First-principles data

[CCSD(T) with measured sublimation enthalpies] reaction MoO2(acac)2(g) + 1/3 HCOOH(g) → Mo(s) + 11/3 CH3CHO(g) + 3 CO(g), acac: acetylacetonate: reaction enthalpy at 298 K = 4.03 eV
[r2SCAN + SOC + Boltzmann transport with a constant relaxation time] Ni3Ti-type ZrPd₃, r2SCAN structure (remark: the same calculation in r2SCAN missed its lab check on Hall coefficients for a constant mean free path; a component's sign depends on the scattering that is assumed): ordinary weak-field Hall coefficient at 295 K (negative if electron-like) (field along a) = 10.8 ×10⁻¹⁰ m³/C, ordinary weak-field Hall coefficient at 295 K (negative if electron-like) (field along c) = 27.4 ×10⁻¹⁰ m³/C, ordinary weak-field Hall coefficient at 295 K (negative if electron-like) (averaged over directions) = 16.3 ×10⁻¹⁰ m³/C
[DFT (r2SCAN)] amorphous InGaZnO₄ with a low mass density of 4.75 g cm⁻³, O atom (bonded to 1 In and 2 Ga; to 2 In and 1 Ga without the defect; 3.74 Å from the defect) at interstitial H (charge +1; as a hydroxyl; nearest metals Ga at 2.2 Å, Zn at 2.3 Å, Zn at 2.4 Å, In at 3.1 Å and Ga at 3.1 Å) (remark: not checked against measurements; a learned potential made the glass; includes a lasting rearrangement of the glass; without the cell's charged background, about 0.2 eV higher per unit of positive charge; with the core hole its sign may differ): initial-state O 1s binding-energy shift (relative to its element's mean in the defect-free film) = 0.22 eV, initial-state O 1s binding-energy shift (relative to the same atom without the defect) = 0.95 eV
[ωB97M(2)//PBE0-D3(BJ)] gas-phase reaction Ru(C2H5)Cp(CO)2 → RuHCp(CO)2 + C2H4 (remark: the same calculation in ωB97M-V missed its lab check on main-group barriers; a bond opens before this saddle, over an unknown barrier): activation enthalpy at 298 K (one step) = 202.2 kJ/mol
[ωB97M-V/C-PCM//B3LYP-D4] Si–Ge bond cleavage in SiH₂(OH)-Ge(GeH₃)₃ (a cluster model of SiGe) by OH⁻ in aqueous solution, 3 further explicit waters, etchant at 1 mol/L, associative path (remark: this method missed its lab check; the change with temperature is unreliable; ωB97M-V's barriers for Ge and SiGe are far above those from measured etch rates): log10 of the Eyring rate per bond in s⁻¹ (80 °C, 1 mol/L of etchant) = 5.0
[r2SCAN ΔSCF on r2SCAN+rVV10 geometries] (101) surface of α-cristobalite SiO₂ bearing 2.4 trimethylsiloxy and 2.4 OH groups per square nanometer, C atom (in C2H6N; bonded to 3 H and N; C-N 1.46 Å; one of 2 alike) of reacted Sn(NMe2)4 (split into C4H12N2Sn (with no bond to the surface), C2H6N (on Si) and C3H9N (with CH3 from the slab, with no bond to the surface)), coverage 0.61 per nm² (remark: not checked against measurements; one of several forms of this termination; other products may be lower): core-level C 1s binding-energy shift (relative to C bonded to 3 H and N in gaseous Sn(NMe2)4) = -0.26 eV, initial-state part of the C 1s shift (relative to C bonded to 3 H and N in gaseous Sn(NMe2)4) = 0.21 eV, final-state (screening) part of the C 1s shift (relative to C bonded to 3 H and N in gaseous Sn(NMe2)4) = -0.47 eV
[ωB97M-V//ωB97X-D3(BJ)] gas-phase dissociative electron attachment e⁻ + i-C3F7I → CF3CICF3 + F⁻, parent molecule: heptafluoro-2-iodopropane (remark: not checked against measurements): thermochemical threshold energy at 0 K = 1.12 eV
[RPBE] HF adsorbed on bare θ-TaN(0001), ending in Ta, coverage 1.12 per nm², reacted: split into F (on Ta) and H (on Ta), 1 F-H bond opened (remark: the same calculation in r2SCAN+rVV10 missed its lab check; the surface is metastable, as it has a lower form): reactive adsorption energy from the gas (negative if exothermic) = -2.93 eV
[PBEsol on rescaled r2SCAN geometries (VASP)] Al [Fm3̄m], interstitial F atom at a coherent twin interface on the (111) plane (remark: not checked against measurements): segregation energy (on the lowest site in the fault, negative if bound) = -0.027 eV
[transition-state theory on rev-vdW-DF2//r2SCAN+rVV10] bare Pt(111), reaction [C6H6N]H* + HfCl4 → [C6H6N]HfCl3* + HCl at a full inhibitor layer of aniline (bound by aniline → aniline*; 1.8 per nm²), 1.67 nm² cell, gas at 10 Pa (remark: not checked against measurements; no saddle was found; the products lie above the transition state; with estimated vibrations): log10 of the net rate per site in s⁻¹, ignoring competing reactions (150 °C) = -7.4, log10 of the net rate per site in s⁻¹, ignoring competing reactions (250 °C) = -5.4, log10 of the net rate per site in s⁻¹, ignoring competing reactions (350 °C) = -4.2
[TASK on r2SCAN geometries] C-substituted InP (F-43m, 3.12% C occupancy on the In site, 6.1×10²⁰ cm⁻³), periodic array of neutral dopants, at the undoped r2SCAN+rVV10 lattice, site symmetry 3m, no spin-orbit coupling (remark: not checked against measurements; another form is close in energy, and other methods may prefer it; other states lie between the host-like edges): calculated change in the band gap on doping (between the host-like band edges) = -0.442 eV
[HSE06//r2SCAN+rVV10] Si(111), with one Cl on each top Si atom, after adsorbing 1.7 Cl per nm², removal of one surface atom as SiCl(g), 1.15 nm² cell (remark: not checked against measurements; a rebuilt layer, which a real surface needn't reach; an upper bound; its electronic state is in doubt): removal energy (at the easiest site found, with any ligands taken from the surface) = 5.14 eV